Simulation summary

When La3AgN (Pnma, orthorhombic) is calculated with r2SCAN meta-GGA, the formation enthalpy is -0.76 eV per atom.